Computed values

PBEsol gives the band of the rock of CH3 bonded to Si (2 modes per cell) at the reacting site after the step O-H* + SiMe2(NMe2)2 → O-SiMe(NMe2)2* + CH4 on α-cristobalite SiO2(101) with 4.9 single silanols per nm² (1.6 nm² cell) (remark: not checked against measurements; the product may have lower forms) a surface-normal component of the infrared intensity per cell of 20 km/mol.